DFT results

DFT-r2SCAN run on O₈RbS₂Sn (P3̄, No. 147) finished: hole effective mass in the ab plane = 19 mₑ, mh* along c = 44 mₑ
r2SCAN+U run on H₂Ni₃O₁₀RaV₂ (R3̄m, No. 166) finished: hole effective mass in the ab plane = 5.1 mₑ
DFT-r2SCAN run on MoO₆Sc₂ (P4₂/mnm, No. 136) finished: hole effective mass in the ab plane = 2.0 mₑ, mh* along c = 2.5 mₑ
r2SCAN+rVV10 run on C₁₂H₁₂N₆O₈ (P2₁/c, No. 14) finished: hole effective mass along the b axis = 15 mₑ
DFT-r2SCAN run on lithium tantalate (LiTaO₃) (P4/mbm, No. 127) finished: hole effective mass in the ab plane = 2.5 mₑ, mh* along c = 1.2 mₑ
r2SCAN+U+rVV10 run on Br₂Cl₃Mo (P1̄, No. 2) finished: effective hole mass along a direction tilted 15° from the c axis = 2.0 mₑ, hole eff. mass (14° from bc-plane normal) = 3.1 mₑ, effective mass of holes at 10° to the b-axis = 7.0 mₑ
DFT-r2SCAN run on AuO₈P₂Tc (P1̄, No. 2) finished: effective hole mass 9° away from the [101] direction = 0.71 mₑ, hole effective mass at 16° from the normal to the ac plane = 2.1 mₑ, effective hole mass 22° away from the [101̄] direction = 5.0 mₑ
DFT-r2SCAN run on K3AmSb2O6 (P-3m1) finished: hole effective mass in the ab plane = 6.0 mₑ, mh* along c = 24 mₑ